* GaInO2 [No. 166]: r²SCAN E_f -1.6 eV atom⁻¹
* wurtsalt ZrZnN2: DD-RSH-CAM with spin-orbit coupling calculated VBM–CBM gap 3.4 eV
* CaCN2 [No. 166]: DD-r²SCANH smallest vertical gap relative to the band gap Eg, both from DD-r2SCANH 0.79 eV
* monoclinic MoMnSr2O6: HSE calculated VBM–CBM gap 1.9 eV
* CuTeSe [P213], (302) surface: r²SCAN+rVV10 work function 5.0 eV
* AlB2-type ZrB2 [P6/mmm], (0001) surface, slab: large: the study of adsorption in BEEF-vdW (on RPBE's structures) BEEF-vdW ensemble standard deviation of the OH adsorption energy 0.30 eV
* Pb3Ca2O8 [No. 12]: r²SCAN volumetric mass density 6.95 g cm⁻³, energy above the convex hull of competing phases 19 meV atom⁻¹, energy of cohesion 4.43 eV atom⁻¹
* MgZnSnO4 [Imma]: HSE06 with spin-orbit coupling where it matters, at 300 K n-type DOS effective mass md* at the HSE06 level 0.29 m_0